First-principles data

We ran r2SCAN meta-GGA on a lutetium-for-niobium substitution in Nb3Ir (Pm-3n, #223) (sublattice concentration 1/24) and found that its DOS within ~0.4 eV of EF is 0.646 states/eV per atom. When a two-dimensional structure of HfTaSe (P4/nmm, #129) (layer count 1) is calculated with HSE06+D3(BJ) (remark: doubtful: it includes the strain energy of another functional's geometry), the formation energy per atom is -0.74 eV/atom. When Al substituting for Sb in Sc10Sn3Sb3 (P31m) (1 in 9) is calculated with r2SCAN meta-GGA, the substitution energy is 1.37 eV. When the (001) surface plane of NbCoGe (Pnma, #62) (14.2 Å thick) is calculated with SevenNet-l3i5 (machine-learned potential), the surface energy per unit area is 2.06 J/m2. When a neutral missing oxygen atom in PbRu2O6 (P-31m, #162) (27 atoms/cell) is calculated with HSE06 hybrid DFT (remark: doubtful: the cell isn't fully relaxed), the calculated E_LUMO − E_HOMO is 0.000 eV. When the (100) surface plane of BaSiTe3 (P-1, #2) (22.6 Å thick) is calculated with r2SCAN meta-GGA, the calculated Eg (direct) is 1.419 eV. When an aluminum-for-silicon substitution (next to 3 Hf, 1 Si and 5 Ti) in Hf2Ti3Si4 (P2_1/c, #14) (12.5% Al substitution) is calculated with DFT-LDA, the DOS within ~0.4 eV of EF is 0.673 states/eV per atom. When V2TaNb2C5 (C2/m, #12) is calculated with PET-OMat-S (machine-learned potential) (remark: without LO-TO splitting), the highest phonon wavenumber at q = 0 (without LO–TO splitting) is 743 cm⁻¹. When YRhZn2Cd2 (Imm2, #44) is calculated with GGA-PBEsol, the formation energy per atom is -0.29 eV/atom. We ran HSE06 hybrid DFT on the (11-20) surface plane of NaAcPo2 (R-3m, #166) (9.6 Å thick) and found that its ⟨dNN⟩ is 3.238 Å, its extent of the slab's atomic coordinates along the surface normal is 7.579 Å and its minimum nearest-neighbour distance is 3.195 Å. When an indium-for-tin substitution (site 3 of 3) in NbSn3S7Se (P3m1, #156) (sublattice concentration 1/9) is calculated with DFT-LDA (remark: doubtful: it includes the strain energy of another functional's geometry), the substitution energy is 0.68 eV. When a neutral gallium antisite on the zirconium site in Zr2GaSb3 (P-4m2, #115) (supercell size: 24 atoms, reference: pure elements) is calculated with r2SCAN+rVV10 (remark: doubtful: it includes the strain energy of another functional's geometry), the formation energy is 3.73 eV. When the (11-20) surface plane of CoCu3In6 (P3m1, #156) (8.9 Å thick) is calculated with r2SCAN meta-GGA, the calculated band gap is 0.00 eV. When a neutral missing copper atom in AgCuIn4 (Fmmm, #69) (24 atoms/cell) is calculated with GGA-PBEsol, the DOS within ~0.4 eV of EF is 0.386 states/eV per atom. When the (101) surface plane of W2Co (I4/mcm, #140) (5.5 Å thick) is calculated with AM05, the DOS within ~0.2 eV of EF is 1.216 states/eV per atom. When a silver-for-titanium substitution in B2 TiCo (25% Ag substitution) is calculated with GGA-PBEsol, the DOS within ~0.4 eV of EF is 0.777 states/eV per atom, the total spin magnetic moment of the cell is 0.000 μ_B and the max. atomic spin moment ms is 0.000 μ_B. When Sc3SnCN (P-3m1, #164) is calculated with DFT-LDA, the DOS within ~0.4 eV of EF is 0.352 states/eV per atom. When the (100) surface plane of LaNbPO (P4/nmm, #129) (8.0 Å thick) is calculated with GGA-PBEsol, the DOS within ~0.2 eV of EF is 0.594 states/eV per atom. When ScTaRuIr (F-43m) is calculated with OFR2, the DOS within ~0.4 eV of EF is 0.844 states/eV per atom. When a tantalum-for-titanium substitution in L12 TiPd3 (sublattice concentration 1/8) is calculated with GGA-PBEsol (remark: doubtful), the DOS within ~0.4 eV of EF is 1.070 states/eV per atom. When the (010) surface plane of CsTlTeSe2 (C2/m, #12) (10.7 Å thick) is calculated with vdW-DF3-opt2, the valence band maximum below the vacuum level is 4.10 eV. We ran DFT-LDA on Se substituting for Te in ZrInTe (P4/nmm) (1 in 8) and found that its DOS within ~0.4 eV of EF is 0.573 states/eV per atom. When the (10-10) surface plane of NiWP2 (P6_3/mmc, #194) (8.6 Å thick) is calculated with HSE06 hybrid DFT, the calculated band gap is 0.00 eV. We ran r2SCAN+D3(BJ) on a bismuth-for-selenium substitution in Be3ZnSe4 (P-43m, #215) (sublattice concentration 1/32) and found that its substitution energy is 3.89 eV.